Simulation summary

compound	symmetry	system	theory	remark	result
non-crystalline SiBCN with 8 atom % H (represented by Si28B24N54C8H10)	-	reaction B-N + HF → B-F + H-N of one molecule with one B-N bond, at one 1.44 Å bond picked for a low transition state, with the attacked B bonded to 3 N, and the leaving N to 1 H, 1 B and 1 Si at angles of 116° and 118° to the bond	PBE0-D3(BJ) on r2SCAN+rVV10 geometries	the glass is a bond-switching model; this glass's gap and easiest reactions may be those of defects	theoretical Eg(Γ) before the molecule arrives 3.82 eV; theoretical Γ-point electronic gap of the cell in the initial state (molecule in place, not yet reacted) 3.81 eV
(CH3)3CN(ads) on hex. MoSi2(10-11) (Si-term.)	-	-	RPBE//rev-vdW-DF2	the same calculation in rev-vdW-DF2 missed its lab check	ΔEf (vs. CH4(g), NH3(g), H2(g)) 3.57 eV
gaseous Ta(SH)3	-	name: tris(sulfanyl)tantalum	ωB97X-D3(BJ)	a ground state's spin is unsure; the neutral has a lower form	zero-point energy EZP 0.682 eV; lowest harmonic vibrational wavenumber 88 1/cm; highest harmonic vibrational frequency 2261 1/cm
gaseous CI3	-	name: triiodomethyl radical	ωB97M-V//ωB97X-D3(BJ)	-	C 2p AO contribution to the ionized MO (vertical ionization) 50 %; I 5p AO contribution to the ionized MO (vertical ionization) 47 %; RMS radius of the orbital vacated by vertical ionization 2.0 angstrom
orthorhombic HfAl intermetallic	No. 63	0.2 at.% Hf-rich	PBEsol + transition-state theory with r2SCAN vibrations	the same calculation in r2SCAN missed its lab check on diffusion in compounds; a lower path may exist	diffusion activation energy Q in the a direction at 300 °C for net transport of entire formula units (not tracer diffusion) 3.22 eV; log10 of the mass-transport (not tracer) diffusion coefficient of whole formula units in cm²/s at 100 °C along the a axis -46.0; log10 of the mass-transport (not tracer) diffusion coefficient of whole formula units in cm²/s at 300 °C along the a axis -30.8; log10 of the mass-transport (not tracer) diffusion coefficient of whole formula units in cm²/s at 400 °C along the a axis -26.6
gaseous GePhCl2	-	name: dichloro(phenyl)germanium	ωB97M-V//ωB97X-D3(BJ)	not checked against measurements	adiabatic ionisation potential (AIP) 7.21 eV
nitrogen-on-oxygen substitutional defect in amorphous indium-gallium-zinc oxide (In:Ga:Zn molar ratio of 4:1:1)	-	O site originally coordinated by two Ga at 1.85 and 1.87 Å and one In at 2.13 Å	HSE06	a learned potential made the glass; not checked against measurements, and a related check on crystals missed; the RPA puts such levels lower in energy; one site in one model	transition level (+1/−1) below Ec 0.66 eV
reaction [AsO2(HO2)(OH)]⁻ + H2O2 ⇌ [AsO2(HO2)2]⁻ + H2O in aqueous solution	-	ligand, in any protonation state: peroxide	ωB97M-V/SMD//B3LYP-D4 with no outer waters	not checked against measurements, and ωB97M-V/SMD's mean absolute error on binding constants is 8.1 log units	log K value for the reaction at 25 °C -3.6; standard reaction Gibbs energy at 25 °C 20.3 kJ mol⁻¹
gas-phase dissociative ionization e⁻ + BMe2Cl → BMe2 + Cl⁺ + 2 e⁻	-	-	B2GP-PLYP-D3(BJ)//ωB97X-D3(BJ)	not checked against measurements	0 K thermochemical threshold energy 18.17 eV
the reaction CN* → C* + N* on Si/Ti-terminated Ti5Si3(0001)	-	-	rev-vdW-DF2	the program warned about an electronic state	breaking C-N bond distance at the TS 1.93 angstrom; magnitude of the imaginary frequency at the transition state in the rigid-slab approximation 354 1/cm; net QTAIM charge on the adsorbate in the transition state -2.76 e; zero-point energy correction to the forward activation energy -0.06 eV
α-quartz SiO2(0001) with 9.7 geminal silanols per nm²	-	O atom (bonded to O and Si of the surface) of adsorbed atomic O, coverage 0.70 per nm²	r2SCAN ΔSCF on r2SCAN+rVV10 geometries	its lab check passed, but had no case like this; at best metastable, as a reacted form is lower; a bond of the surface opens; less sure, as electrons probably drifted into a level that the hole pulls down	O 1s XPS binding energy referred to the vacuum level of the surface before adsorption and calibrated to a single measured peak 538.96 eV; O 1s chemical shift referenced to the substrate's own O 1s line 0.95 eV; final-state contribution to the O 1s core-level shift relative to the substrate peak -0.36 eV
gas-phase reaction Si(OCH3)3(CH2CH2CH3) + Si(CH3)(OSiH3)3 → Si(CH3)(OCH3)2(CH2CH2CH3) + Si(OCH3)(OSiH3)3	-	second reactant: a molecular model of a methyl; surface modeled: a low-k organosilicate	ωB97M-V//ωB97X-D3(BJ)	not checked against measurements	ΔH‡ (298 K, singlet path, vs. separated reactants) 196.5 kJ mol⁻¹
amorphous phase of In-Ga-Zn-O with 1:3:6 cation stoichiometry	-	O vacancy (charge +1; the missing O was bonded to 4 Zn; nearest metals Zn at 1.8 Å, Zn at 2.1 Å, Zn at 2.7 Å, Zn at 2.8 Å and Ga at 3.5 Å)	HSE06	not checked against measurements; a learned potential made the glass	Eq − ½(E_(q−1) + E_(q+1)) (> 0: charge state q never stable) 0.18 eV
elementary step cyclo[CH2CH2CH2CHCH]_ads → cyclo[CH2CH2CHCHCH]_ads + H_ads at the Si-terminated NbSi2(10-12) surface	-	-	harmonic transition-state theory on r2SCAN+rVV10//rev-vdW-DF2	the same calculation in rev-vdW-DF2 missed its lab check on barriers; the barrier may be too low, as DFT didn't follow the whole path	log10(kf/s⁻¹) at 200 °C 5.7; log10(kf/s⁻¹) at 300 °C 7.0; log10(kf/s⁻¹) at 400 °C 7.9; common logarithm of the rate constant of the back reaction in s⁻¹ per site, at 300 °C and unit coverages 5.3; log10 of the reactive uptake coefficient per gas-surface collision at T = 300 °C -0.4
H–Lu pair (neutral atoms, isolated)	-	energies in the center-of-mass system, collision at zero impact parameter, lowest state found	scalar-relativistic r2SCAN	not checked against measurements	classical turning point at 1000 eV 0.2205 angstrom; classical turning point at 3000 eV 0.1266 angstrom
amorphous Ga-Zn-O with Ga:Zn = 1:5	-	O vacancy (charge +1; the missing O was bonded to 4 Zn; nearest metals Zn at 1.8 Å, Zn at 2.1 Å, Zn at 2.3 Å, Zn at 2.5 Å and Zn at 3.4 Å)	r2SCAN	not checked against measurements; a learned potential made the glass; this form is never the stable one in HSE06	standard deviation σ of the entire In, Ga and H hyperfine pattern in ESR 1.8 mT; rms width of the whole ESR spectrum from In, Ga and H hyperfine coupling with the dominant nucleus omitted 0.7 mT; spin participation number divided by the number of atoms in the cell (N ≈ 150) 0.084